Simulation summary

Hg3SeSnTe3 (P4/mmm, #123) by SCAN => electronic density of states near the Fermi level (within about 0.2 eV) 0.438 states/eV per atom
Hf2OSe (P63/mmc, #194) by r²SCAN => electronic density of states near the Fermi level (within about 0.2 eV) 0.235 states/eV per atom
rock-salt GaAs (Fm-3m) by GGA-PBEsol => electronic density of states near the Fermi level (within about 0.2 eV) 0.536 states/eV per atom, average band velocity magnitude at E_F 9.535 10⁵ m/s
Cu3Nb (P4/nmm, #129) by r2SCAN+SOC (remark: doubtful) => electronic density of states near the Fermi level (within about 0.2 eV) 0.497 states/eV per atom
AgBiIn2S2 (I-4m2, #119) by GGA-PBEsol => electronic density of states near the Fermi level (within about 0.2 eV) 0.169 states/eV per atom, G_H 11.38 GPa, Hill-averaged Young's modulus 31.74 GPa, second-order elastic constant C11 75.30 GPa, second-order elastic constant C12 37.66 GPa, second-order elastic constant C13 43.98 GPa
3R-niobium(IV) selenide, (0001)-plane biaxial strain: +1%, cell clamped out of plane by BEEF-vdW => electronic density of states near the Fermi level (within about 0.2 eV) 1.004 states/eV per atom, average band velocity magnitude at E_F 2.061 10⁵ m/s, strain energy 2.302 meV per atom, avg. in-plane stress (+ = tension) 1.631 GPa
V2Ta3 (R-3m) by GGA-PBEsol => electronic density of states near the Fermi level (within about 0.2 eV) 1.491 states/eV per atom, G_H 53.94 GPa, Hill-averaged Young's modulus 148.6 GPa, second-order elastic constant C11 265.0 GPa, second-order elastic constant C12 171.1 GPa, second-order elastic constant C13 166.7 GPa
SiTi2 (P-62m, #189) by HSE => electronic density of states near the Fermi level (within about 0.2 eV) 0.353 states/eV per atom